TaWNi6 (#25); r2SCAN meta-GGA; elastic constant C11 442 GPa; elastic constant C12 144 GPa; elastic constant C13 174 GPa; elastic constant C22 449 GPa; elastic constant C23 184 GPa; elastic constant C33 426 GPa
Mg2InTaO6 (#146); r2SCAN meta-GGA; elastic constant C11 301 GPa; elastic constant C12 126 GPa; elastic constant C13 100 GPa; elastic constant C33 273 GPa; elastic constant C44 82.8 GPa; elastic constant C14 10.1 GPa
Ni5AuAl6 (#65); r2SCAN meta-GGA; elastic constant C44 112 GPa; elastic constant C55 117 GPa; elastic constant C66 31.6 GPa
PbC4NH5S2 (#2); r2SCAN meta-GGA; elastic constant C44 8.8 GPa; elastic constant C55 8.4 GPa; elastic constant C66 8.7 GPa; elastic constant C14 -1.2 GPa; elastic constant C15 -3.1 GPa; elastic constant C16 -4.5 GPa
C12H21NO4 (P1); r2SCAN+rVV10; elastic constant C45 1.4 GPa; elastic constant C46 1.1 GPa; elastic constant C56 0.8 GPa
ordered Hg0.75Cd0.25Se (#121); r2SCAN+rVV10; elastic constant C11 58.9 GPa; elastic constant C12 44.8 GPa; elastic constant C13 47.9 GPa; elastic constant C33 62.4 GPa; elastic constant C44 19.8 GPa; elastic constant C66 20.1 GPa
La2CuRhO6 (#148); r2SCAN meta-GGA; elastic constant C15 11.4 GPa
ScMg3Ni4 (P4/mmm); r2SCAN meta-GGA; elastic constant C11 132 GPa; elastic constant C12 92.0 GPa; elastic constant C13 73.5 GPa; elastic constant C33 137 GPa; elastic constant C44 61.6 GPa; elastic constant C66 78.8 GPa
anhydrite (CaSO4) (#63); r2SCAN meta-GGA; elastic constant C11 137 GPa; elastic constant C12 36.9 GPa; elastic constant C13 12.9 GPa; elastic constant C22 146 GPa; elastic constant C23 36.0 GPa; elastic constant C33 167 GPa
C8H7FO3 (#5); r2SCAN+rVV10; elastic constant C11 18.7 GPa; elastic constant C12 8.9 GPa; elastic constant C13 15.0 GPa; elastic constant C22 53.4 GPa; elastic constant C23 3.0 GPa; elastic constant C33 38.2 GPa
RbSO2Br (Pmmn); r2SCAN+rVV10; elastic constant C11 42.5 GPa; elastic constant C12 2.4 GPa; elastic constant C13 8.2 GPa; elastic constant C22 26.9 GPa; elastic constant C23 12.5 GPa; elastic constant C33 27.5 GPa
GdNiSn (#62); r2SCAN meta-GGA; elastic constant C44 50.0 GPa; elastic constant C55 48.5 GPa; elastic constant C66 50.8 GPa
Nb2V3Si4 (#14); r2SCAN meta-GGA; elastic constant C11 331 GPa; elastic constant C12 147 GPa; elastic constant C13 115 GPa; elastic constant C22 327 GPa; elastic constant C23 117 GPa; elastic constant C33 379 GPa
Cu3GeO2(PO4)2 (#11); r2SCAN meta-GGA; elastic constant C11 139 GPa; elastic constant C12 86.6 GPa; elastic constant C13 73.7 GPa; elastic constant C22 194 GPa; elastic constant C23 62.4 GPa; elastic constant C33 177 GPa
Ti6MoZn5 (#65); r2SCAN meta-GGA; elastic constant C44 95.1 GPa; elastic constant C55 92.6 GPa; elastic constant C66 15.6 GPa
ZrSe (#62); r2SCAN meta-GGA; elastic constant C44 56.9 GPa; elastic constant C55 88.8 GPa; elastic constant C66 107 GPa
Sr2Rh2P (#15); r2SCAN meta-GGA; elastic constant C11 86.8 GPa; elastic constant C12 44.3 GPa; elastic constant C13 60.3 GPa; elastic constant C22 83.8 GPa; elastic constant C23 41.4 GPa; elastic constant C33 127 GPa
C22H24O4S2 (#2); r2SCAN+rVV10; elastic constant C44 3.2 GPa; elastic constant C55 6.5 GPa; elastic constant C66 4.1 GPa; elastic constant C14 -2.0 GPa; elastic constant C15 -1.5 GPa; elastic constant C16 1.6 GPa
α-Cu2V2O7; r2SCAN meta-GGA; elastic constant C44 39.8 GPa; elastic constant C55 36.9 GPa; elastic constant C66 46.3 GPa
Cu2NiF5 (#63); r2SCAN+U; elastic constant C11 171 GPa; elastic constant C12 48.7 GPa; elastic constant C13 58.0 GPa; elastic constant C22 89.4 GPa; elastic constant C23 58.6 GPa; elastic constant C33 119 GPa
Ba2Yb(BO3)2Cl (#11); r2SCAN meta-GGA; elastic constant C44 29.2 GPa; elastic constant C55 27.7 GPa; elastic constant C66 42.5 GPa; elastic constant C15 -12.3 GPa; elastic constant C25 -9.6 GPa; elastic constant C35 -7.5 GPa
Ca3AgZn3 (C2/m); r2SCAN meta-GGA; elastic constant C11 55.2 GPa; elastic constant C12 35.9 GPa; elastic constant C13 33.7 GPa; elastic constant C22 53.9 GPa; elastic constant C23 35.0 GPa; elastic constant C33 57.3 GPa
Tc3P (I-42m); r2SCAN meta-GGA; elastic constant C11 423 GPa; elastic constant C12 245 GPa; elastic constant C13 178 GPa; elastic constant C33 413 GPa; elastic constant C44 81.1 GPa; elastic constant C66 125 GPa
LiBeN (#14); r2SCAN meta-GGA; elastic constant C11 150 GPa; elastic constant C12 68.2 GPa; elastic constant C13 92.7 GPa; elastic constant C22 162 GPa; elastic constant C23 44.8 GPa; elastic constant C33 250 GPa